Computed values

r²SCAN+U gives MoTcO5 (P4/n) an energy of formation of -1.78 eV/atom.